| Formula | Symmetry | Theory | Lowest zone-centre optic mode frequency (negative when imaginary) [cm⁻¹] |
|---|---|---|---|
| Ag2ZnHfTe4 | I-4, #82 | SevenNet-l3i5 (machine-learned potential) | 22.05 |